DFT results

*AlBr2 → *AlBr + *Br over Mo(110) by harmonic transition-state theory on optB88-vdW//rev-vdW-DF2 (remark: the same calculation in rev-vdW-DF2 missed its lab check on barriers; no saddle, as the path falls straight to the products) → base-10 logarithm of the forward reaction rate constant in s⁻¹ at 200 °C 12.4, base-10 logarithm of the forward reaction rate constant in s⁻¹ at 300 °C 12.4, base-10 logarithm of the forward reaction rate constant in s⁻¹ at 400 °C 12.4, base-10 logarithm of the per-site reverse rate constant in s⁻¹ at 300 °C and unit coverages 6.1
elementary step Ru(cyclo[CH2CHCHCHCHCH])(CO)3(ads) → Ru(CO)3(ads) + cyclo[CH2CHCHCHCHCH](ads) on the Ru(10-11) surface by harmonic transition-state theory on rev-vdW-DF2 (remark: this method missed its lab check on barriers; an adsorbate's ring lies on the surface, and has nearly left its metal; the barrier may be too low, as DFT didn't follow the whole path; the barrier may be far too high, as the path may not begin at the reactant's lowest pose) → base-10 logarithm of the forward reaction rate constant in s⁻¹ at 200 °C 7.9, base-10 logarithm of the forward reaction rate constant in s⁻¹ at 300 °C 8.9, base-10 logarithm of the forward reaction rate constant in s⁻¹ at 400 °C 9.6
reaction Ir(cod)(Cp)* + H* → Ir(cod)* + CpH* on Ir(100), cod: 1,5-cyclooctadiene by harmonic transition-state theory on r2SCAN+rVV10//rev-vdW-DF2 (remark: the same calculation in rev-vdW-DF2 missed its lab check on barriers; the path may rise further; only an estimate, as no saddle converged) → log10 of the forward rate coefficient in s⁻¹ per surface site at 200 °C, for unit coverages of the reactants 8.0, log10 of the forward rate coefficient in s⁻¹ per surface site at 300 °C, for unit coverages of the reactants 8.7, log10 of the forward rate coefficient in s⁻¹ per surface site at 400 °C, for unit coverages of the reactants 9.3, base-10 logarithm of the per-site reverse rate constant in s⁻¹ at 300 °C and unit coverages -18.5
reaction Rh(acac)(cod)* → Rh(CH3C(O)CHC(CH2)O)(cod)* + H* on Rh(211) precovered with 4.5 Si per nm², 1.78 nm² cell, acac: acetylacetonate, cod: 1,5-cyclooctadiene by harmonic transition-state theory on RPBE//rev-vdW-DF2 (remark: may be too fast, as any rise to the separated fragments isn't counted) → base-10 logarithm of the forward reaction rate constant in s⁻¹ at 200 °C 6.4, base-10 logarithm of the forward reaction rate constant in s⁻¹ at 300 °C 7.5, base-10 logarithm of the forward reaction rate constant in s⁻¹ at 400 °C 8.3, log₁₀ of the surface reaction probability per collision from the gas phase at 300 °C -11.1
the reaction CH3CHCH2* → CH2CHCH2* + H* on Al-terminated Ni2Al3(10-11) by harmonic transition-state theory on optB88-vdW//rev-vdW-DF2 (remark: the same calculation in rev-vdW-DF2 missed its lab check on barriers) → base-10 logarithm of the forward reaction rate constant in s⁻¹ at 200 °C 3.3, base-10 logarithm of the forward reaction rate constant in s⁻¹ at 300 °C 5.0, base-10 logarithm of the forward reaction rate constant in s⁻¹ at 400 °C 6.2, base-10 logarithm of the per-site reverse rate constant in s⁻¹ at 300 °C and unit coverages 2.9, log₁₀ of the surface reaction probability per collision from the gas phase at 300 °C 0.0
surface reaction SiI2OH* → SiI2* + OH* on tetragonal MoSi2(110) (Mo/Si termination) by harmonic transition-state theory on RPBE//rev-vdW-DF2 → base-10 logarithm of the forward reaction rate constant in s⁻¹ at 200 °C 1.1, base-10 logarithm of the forward reaction rate constant in s⁻¹ at 300 °C 3.0, base-10 logarithm of the forward reaction rate constant in s⁻¹ at 400 °C 4.3, base-10 logarithm of the per-site reverse rate constant in s⁻¹ at 300 °C and unit coverages 10.1
surface reaction RuF2_ads → RuF_ads + F_ads on RuAl(110), Al/Ru termination by harmonic transition-state theory on r2SCAN+rVV10//rev-vdW-DF2 (remark: the same calculation in rev-vdW-DF2 missed its lab check on barriers; the slab's lower magnetic state isn't used) → base-10 logarithm of the forward reaction rate constant in s⁻¹ at 200 °C 6.7, base-10 logarithm of the forward reaction rate constant in s⁻¹ at 300 °C 7.9, base-10 logarithm of the forward reaction rate constant in s⁻¹ at 400 °C 8.8, base-10 logarithm of the per-site reverse rate constant in s⁻¹ at 300 °C and unit coverages 6.3